Calculated properties

According to DFT (r2SCAN), a Zn atom (bonded to 4 O; 2.78 Å from the defect) at interstitial H (charge -1; as H on metal; nearest metals In at 1.8 Å, In at 1.9 Å, Zn at 2.8 Å, Ga at 2.9 Å and Zn at 3.2 Å) in a-In–Ga–Zn–O with cation ratio In:Ga:Zn = 5:1:3 (remark: such values missed their lab check; a learned potential made the glass; usually not the lowest form at this charge) has a ⁶⁷Zn quadrupole coupling C_Q (eQV_zz/h) of -19.3 MHz and a η (EFG) of 0.57.

According to HSE06 on r²SCAN geometries, a Zn atom (bonded to 4 O; 2.93 Å from the defect) at an O vacancy holding one H (charge -1; as H on metal; the missing O was bonded to 3 In; nearest metals In at 1.8 Å, In at 2.3 Å, In at 2.5 Å, Zn at 2.9 Å and Ga at 3.0 Å) in a-In–Ga–Zn–O with cation ratio In:Ga:Zn = 2:3:1 (remark: such values missed their lab check; a learned potential made the glass; metals trap two of the electrons, and in HSE06 such forms are almost never as stable as charge +1) has a ⁶⁷Zn quadrupole coupling C_Q (eQV_zz/h) of 29.7 MHz.

According to HSE06 on r²SCAN geometries, a Zn atom (with a share of the trapped electrons; neighbours O at 1.95, 1.98 and 2.13 Å; nearest metal Zn at 2.42 Å; 4.72 Å from the defect) at interstitial H (charge -1; as a hydroxyl; nearest metals Zn at 2.6 Å, Zn at 2.7 Å, Zn at 2.9 Å, Ga at 3.0 Å and In at 3.2 Å) in a-In–Ga–Zn–O with cation ratio In:Ga:Zn = 1:3:6 (remark: such values missed their lab check; a learned potential made the glass; it may ionize in a larger cell; metals trap two of the electrons, and in HSE06 such forms are almost never as stable as charge +1) has a ⁶⁷Zn quadrupole coupling C_Q (eQV_zz/h) of 25.2 MHz and a η (EFG) of 0.47.

At the HSE06 on r²SCAN geometries level, a Zn atom (bonded to 4 O; 3.89 Å from the defect) at an O vacancy (charge +2; the missing O was bonded to 3 In and 1 Zn; nearest metals In at 2.1 Å, In at 2.4 Å, In at 2.7 Å, Zn at 2.8 Å and Zn at 3.4 Å) in a-In–Ga–Zn–O with cation ratio In:Ga:Zn = 2:1:3 (remark: such values missed their lab check; a learned potential made the glass; includes a lasting rearrangement of the glass) shows a ⁶⁷Zn quadrupole coupling C_Q (eQV_zz/h) of 22.3 MHz.